Simulation summary

## SnGeSe4 [C2, no. 5]
DFT (PBEsol) results
mean atomic volume: 28.6 Å³/atom

## SnSi4 [Imm2]
r2SCAN meta-GGA results
mean atomic volume: 22.7 Å³/atom